DFT results

low-density a-InGaZnO4 (ρ = 5.24 g/cm³), O atom (bonded to 2 In and 2 Zn at 1.92 to 2.23 Å), pristine structure from quench run 3 / HSE06 on r2SCAN geometries (remark: such values missed their lab check; a learned potential made the glass) / quadrupole coupling C_Q of ¹⁷O: 2.14 MHz